Simulation summary

## Cu6NbWTe8 in P-4m2, neutral Nb-on-Te antisite (next to 3 Cu and 1 Nb), 32-atom cell, from the pure elements
r2SCAN results
ΔEf: 4.44 eV

## Ag3S3SeV in R3m, #160
TASK results
hole effective mass mh* harmonically averaged over directions: 0.747 m0
median optical excitation energy: 4.222 eV

## AlAsGaN in P222_1, #17
PBEsol results
remark: without LO-TO splitting
highest phonon wavenumber at q = 0 (without LO–TO splitting): 537 1/cm

## Pt4SSe5Te2 in P3m1, P substituting for Se (site 1 of 5), 1 in 15
rev-vdW-DF2 results
density of states N(E) averaged over approximately EF ± 0.4 eV: 0.289 states/eV per atom

## GeMoO8Y2 in I-4, #82
PBEsol results
remark: doubtful: the cell is unstable against strain in DFT
c11: 256.1 GPa
c12: 138.3 GPa
c13: 91.35 GPa
c33: 227.8 GPa
c44: 21.92 GPa

## Al4CuRu3 in P4/mmm, #123, Zn substituting for Al, 6.25% Zn
rMS-RPBEl results
density of states N(E) averaged over approximately EF ± 0.4 eV: 0.441 states/eV per atom

## Cu2MgSe4Si in I-42m, #121, (100) facet, 5.7 Å film
GAM results
remark: doubtful: the cells may differ in a second way, such as a distortion that only some of them made, so their differences needn't come from the stated change
valence band maximum below the vacuum level: 5.30 eV

## NiPt5 in P-62m, #189, (10-10) facet, 12.2 Å film
HSE06 results
remark: doubtful: the cells may be in different spin or electronic states, so their differences needn't come from the stated change
magnetic moment: 0.57 Bohr magnetons per atom

## CSn3Zr5 in P6_3/mcm, #193, neutral antisite Sn on the Zr sublattice (8-fold site), 36-atom cell, from the pure elements
r²SCAN+SOC results
remark: doubtful: it includes the strain energy of another functional's geometry
ΔEf: 1.76 eV

## C2N3Sc8 in C2/m, #12, (110) facet, 11.0 Å film
PBEsol results
work function φ: 3.05 eV

## AsLiSSe in Cm, #8, (010) facet, 13.2 Å film
TASK results
valence band maximum below the vacuum level: 5.19 eV

## Au5In3 in Cmcm, #63, neutral In vacancy defect (9-fold site), 32-atom cell, Au-rich
r2SCAN results
ΔEf: 0.79 eV

## Al2IrRh in Fm-3m, #225, (110) facet, 10.5 Å film
LDA results
remark: doubtful: it includes the strain energy of another functional's geometry
γ_surf: 2.15 J/m2

## AlCuPd2 in I4/mmm, #139, (100) facet, 8.0 Å film
vdW-DF2 results
remark: doubtful
density of states N(E) averaged over approximately EF ± 0.2 eV: 0.371 states/eV per atom

## AsCuGeS in R3m, #160
r2SCAN results
a: 3.843 angstrom
lattice parameter c: 18.81 angstrom

## Ir3Ru in P4/mmm, #123, (110) facet, 7.6 Å film
r2SCAN results
density of states N(E) averaged over approximately EF ± 0.2 eV: 1.378 states/eV per atom